DFT results

Mg4TeSe2S (P-4m2) by r²SCAN+rVV10 => bulk modulus 49 GPa
Y₆GeC₂S₃ (C2/m, no. 12) by r2SCAN => bulk modulus 94 GPa
Pd5CuAl4 (P4/mmm) by r2SCAN => bulk modulus 172 GPa
TaSc₂N₃ (Pnma, no. 62) by r2SCAN => bulk modulus 263 GPa